DFT results

r2SCAN run on Ga3VO7 [R3m] finished: lattice thermal conductivity along the most conductive direction at 300 K (BTE, r2SCAN) = 4.34 W/mK
time-dependent r2SCAN run on ZnMnCr4S8 [F-43m] finished: main peak position of the TDDFT energy-loss function = 21.5 eV
G0W0@r2SCAN run on CaAg2In [Fm-3m] finished: hot-electron lifetime at 2 eV (G0W0) = 10.2 fs, G₀W₀ IMFP for 2 eV electrons = 9.7 nm, G₀W₀ IMFP for 5 eV electrons = 1.06 nm, τh at 2 eV (G₀W₀) = 5.8 fs, hole IMFP at 2 eV (G0W0) = 5.2 nm
GW (G0W0@r2SCAN) run on ScAuS2 [R-3m], start: r²SCAN finished: calculated Eg = 2.50 eV
r2SCAN+rVV10 run on Hf3LiS6 [P-3m1] finished: total magnetic moment per atom = 0.00 μB/atom
r2SCAN+rVV10 with independent particles and HSE06's gap, at long wavelengths run on InMnCuSe3 [Cm] finished: long-wavelength birefringence in the independent-particle approximation = 0.084, zero-frequency IPA refractive index n(0) = 2.76
r2SCAN run on Tb2BaSe4 [Pnma] finished: cell volume per atom = 29.3 A^3/atom
r2SCAN run on LaHgPb [P63/mmc] finished: ρ_calc = 10.14 g/cm^3, energy relative to the most stable decomposition products = -50 meV atom⁻¹, cohesion energy = 3.08 eV per atom, DOS at the Fermi level = 0.05 per eV per atom
r2SCAN run on FeLi2SiS4 [Pmn2_1] finished: TD-DFT optical penetration depth δp at λ = 30.4 nm = 149.0 nm, TD-DFT optical penetration depth δp at λ = 58.4 nm = 19.8 nm, TDDFT reflectance at 30.4 nm = 0.17 %, TDDFT reflectance at 58.4 nm = 7.8 %
r2SCAN+rVV10 run on Sn4Pd6Ca [P-6m2] finished: bulk modulus K = 124 GPa
r2SCAN run on Bi7Ta3O18 [C2/m] finished: formation energy = -2.02 eV per atom
HSE06 run on SnCu2Se2S [Cmc2_1] finished: calculated minimum direct band gap = 0.62 eV, calculated band gap including spin-orbit coupling = 0.59 eV, ρ_calc = 5.36 g/cm^3, energy relative to the most stable decomposition products = 19 meV atom⁻¹
r2SCAN+U run on FeCu2Na3O6 [C2/m] finished: bulk modulus K = 127 GPa
HSE06 run on NbEuNaKO5 [P4/nmm] finished: calculated Eg = 3.50 eV
r2SCAN run on TiBa7N6 [Pbcn] finished: total magnetic moment per atom = 0.00 μB/atom
r2SCAN+rVV10 run on Au4InSb3 [P-6m2] finished: avg. imaginary dielectric constant from band-to-band transitions (800–2500 nm) = 59.4, volume-normalized absorption cross-section of a small spherical particle in water, averaged over λ = 700–1350 nm = 2.87 μm² per μm³, volume-normalized absorption cross-section of a small spherical particle in water, averaged over λ = 400–700 nm = 14.8 μm² per μm³
derived from Berry phases for the Born charges (r2SCAN+U) run on VMnO3-II finished: maximum principal value of the vanadium Born effective charge tensor = 7.79 e
r2SCAN run on NbNiSr2O6 [I4/m] finished: formation energy = -2.69 eV per atom
HSE06 run on KAgZrTe3 [P21/m] finished: 300 K lattice thermal conductivity (LTC) along a from the Peierls–Boltzmann equation using HSE06 = 0.45 W/mK, lattice thermal conductivity along the b axis at 300 K from the Boltzmann transport equation with HSE06 = 1.50 W/mK, HSE06 κph(300 K) along the crystallographic c axis from the Peierls–Boltzmann equation = 0.64 W/mK, κ-weighted median phonon MFP (HSE06, BTE, 300 K) = 13.1 nm, isotopically pure mean κL at 300 K (HSE06, BTE) = 0.94 W/mK, four-phonon scattering fraction for heat-carrying phonons at 300 K (BTE, HSE06) = 10.5 %
r2SCAN's bands fitted to HSE06's (with spin-orbit coupling) run on Na3CuTe2 [Pnma], temperature: 600, bands: hse06, carriers: electrons, doping: 19 finished: band-gap energy of the bands employed, from HSE06 with spin-orbit coupling (SOC) = 1.60 eV
r2SCAN run on Al2Ag10Ca(100) [Fmmm] finished: surface energy = 0.98 J m-2
Boltzmann equation in r2SCAN run on IrBiS [P2_13] finished: wave-like tunneling fraction of the lattice thermal conductivity at 300 K from the Boltzmann transport equation with r2SCAN = 0.35 %, r2SCAN Boltzmann-transport lattice thermal conductivity anisotropy (highest/lowest direction) at 300 K = 1.00, lattice thermal conductivity along the least conductive direction at 300 K (BTE, r2SCAN) = 16.03 W/mK, average phonon linewidth-to-frequency ratio at 300 K from the Boltzmann transport equation with r2SCAN = 0.31 %, r2SCAN direction-averaged lattice thermal conductivity κL at 300 K = 16.03 W/mK
r2SCAN run on Pd2BaO4 [I4_1/a] finished: maximum atomic magnetic moment μ_max = 0.44 μB, saturation magnetization = 0.23 T, absolute value of the spin polarization at EF = 92 %, energy advantage of parallel spin alignment over the best alternative arrangement = 7 meV per magnetic atom
r2SCAN run on PdScP [Pnma] finished: formation energy = -1.33 eV per atom